PBE0-D3(BJ)//ωB97X-D3(BJ) run on Mo(N(CH3)2)4 + SiH4 → Mo(N(CH3)2)3(SiH3) + HN(CH3)2 (silylation, gas phase) (remark: not checked against measurements; a ground state's spin is unsure) finished: ΔH of reaction at 298 K = 42.0 kJ/mol
DFT-r2SCAN run on polar orthorhombic (Pca21) Hf0.5Zr0.5O2 with Ge on 6.25% of the cation sites, (001) thin film, in-plane biaxial strain -3%, one Hf15Zr15Ge2O64 quasirandom supercell, homogeneous ferroelectric switching along the polar/spacer layer-exchange path (remark: the same calculation in r2SCAN+rVV10 missed its lab check; real films switch at far lower fields) finished: forward-switching intrinsic Ec, from the steepest gradient of the energy–polarization path = 13.3 MV/cm, intrinsic switching field from the maximum slope of the energy path, backward = 12.9 MV/cm